At the optB88-vdW//rev-vdW-DF2 level, the reaction Rh(cod)Cp(g) + 13 O2(g) → Rh(s) + 13 CO2(g) + 17/2 H2(g) (cod: 1,5-cyclooctadiene) (remark: this method missed its lab check, putting depositions too far uphill) shows a reaction energy (electronic) of -51.60 eV, a Δ_rG at 200 °C, p_i = 1 bar for every gas of -56.98 eV, a Δ_rG at 300 °C, p_i = 1 bar for every gas of -57.86 eV and a Δ_rG at 400 °C, p_i = 1 bar for every gas of -58.76 eV. According to rev-vdW-DF2, the reaction WF6(g) + 3/2 SiH2Cl2(g) → W(s) + 3/2 SiF4(g) + 3 HCl(g) (remark: this method missed its lab check, putting depositions too far uphill) has a reaction energy (electronic) of -2.58 eV, a Δ_rG at 200 °C, p_i = 1 bar for every gas of -3.75 eV, a Δ_rG at 300 °C, p_i = 1 bar for every gas of -3.98 eV and a Δ_rG at 400 °C, p_i = 1 bar for every gas of -4.22 eV.